Simulation summary

| crystal | space group | system | functional | remark | result | experiment |
|---|---|---|---|---|---|---|
| ordered Mg0.5Zn0.5O | Cmmm, #65 | neutral vacancy on the Mg sublattice (V_{Mg}), supercell of 32 atoms | PBE | - | mean outward displacement of first-shell atoms from the defect site 0.234 Å; largest displacement of a host atom 0.301 Å | - |
| Al2CdS4 | I4_1/amd, #141 | Se at the S position (Se_{S}), 1/16 substitution | MS2 | doubtful: it includes the strain energy of another functional's geometry | substitutional energy 0.52 eV | - |
| ordered Ta0.5Nb0.5SSe | Cm, #8 | nanosheet, 2 layers thick | rev-vdW-DF2 | - | electronic density of states near the Fermi level (within about 0.2 eV) 0.701 states/eV per atom | - |
| Al4Fe2Be5 | C2/m, #12 | Li at the Be position (Li_{Be}) (site 3 of 3), 1/15 substitution | PET-MAD-S 1.6 (machine-learned potential) | - | substitutional energy 1.20 eV | - |
| BAs | P63/mmc | sheet, 4 layers | r2SCAN | - | E_vac − E_VBM 5.19 eV | - |
| Y2O3 | Pbcn, #60 | (010) surface plane, 5.8 Å thick layer | PBE | - | E_surf 1.34 J m-2 | Y2O3 (cubic, Ia-3): mean surface energy = 1.66 J/m² (surface enthalpy) |
| Pd2RhIr | C2/m, #12 | (010) surface plane, 6.8 Å thick layer | LDA | - | work function Φ 4.91 eV | - |
| TiSi | Cmmm, #65 | (100) surface plane, 14.5 Å thick layer | RPBE | - | work function Φ 3.72 eV | - |
| Si2CGe | P3m1 | neutral Si vacancy (site 3 of 6), 36-atom cell | LDA | - | electronic density of states near the Fermi level (within about 0.4 eV) 0.200 states/eV per atom | - |
| NiSi2 | P-3m1 | (0001) surface, 15.9 Å film | PBEsol | - | E_surf 1.75 J m-2 | - |
| Zn9Te8Cl | Cm, #8 | short dopant–dopant distance | PBE | - | computed maximum gap around the Fermi energy 1.687 eV; computed HOMO-LUMO gap 1.687 eV | - |
| B-Nb2O5 | C2/c, #15 | P at the O position (P_{O}) (next to 1 Nb), 1/20 substitution | LDA | - | computed maximum gap around the Fermi energy 0.955 eV; computed HOMO-LUMO gap 0.000 eV | undoped Nb2O5 (phase not stated): band gap = 3.4 eV (approximate) |
| Ti3CN2 | P-3m1, #164 | Hf at the Ti position (Hf_{Ti}) (next to 3 C and 3 N), 1/12 substitution | TPSS | - | electronic density of states near the Fermi level (within about 0.4 eV) 0.359 states/eV per atom | - |
| ordered MoS1.5Se0.5 | P-1, #2 | Fe at the Mo position (Fe_{Mo}) (next to 4 S and 2 Se), 1/8 substitution | PBE+D3(BJ) | - | computed HOMO-LUMO gap 0.016 eV | - |
| tetragonal ZrO2 | - | - | HSE06@PBE | - | computed maximum gap around the Fermi energy 6.109 eV; computed HOMO-LUMO gap 6.109 eV | band gap = 5.8 eV (tetragonal) |
| ordered Cd0.5Zn0.5Se0.5Te0.5 | R3m, #160 | (11-20) surface plane, 6.4 Å thick layer | PBEsol | - | E_surf 0.36 J m-2 | - |
| MoNbZr2C4 | P-1, #2 | Si at the C position (Si_{C}) (next to 2 Mo, 1 Nb and 3 Zr), 1/16 substitution | PET-OMAD-S (machine-learned potential) | - | substitutional energy 1.71 eV | - |
| Co2Ru | P-3m1, #164 | (0001) surface plane, 18.7 Å thick layer | PBE | - | E_surf 2.32 J m-2 | - |
| BeLiP | P4/nmm, #129 | neutral vacancy on the P sublattice (V_{P}), 48 atoms per supercell, pure elements as reference | PET-OMat-S+D3(BJ) (machine-learned potential) | - | E_f 3.03 eV | - |
| ordered W0.5Mo0.5Se2 | C2/m, #12 | - | r2SCAN+D3(BJ) | - | E_f -0.69 eV atom⁻¹ | - |
| CdZn2S3 | I-4m2 | (100) surface, 7.9 Å film | HSE06@PBE | - | computed min. direct gap 2.948 eV | - |
| orthorhombic NiGe | - | (001) surface plane, 5.7 Å thick layer | PBEsol | - | avg. NN distance r_NN 2.318 Å; slab thickness between the outermost nuclei 4.450 Å; minimum distance between any two atoms 2.306 Å | - |
| TlKCl2 | P-3m1, #164 | (10-10) surface plane, 3.7 Å thick layer | PBEsol | - | electron affinity χ 2.43 eV | - |
| Ge3SSeTe | P3m1, #156 | (11-20) surface plane, 4.0 Å thick layer | AM05 | - | computed band gap E_g 1.09 eV | - |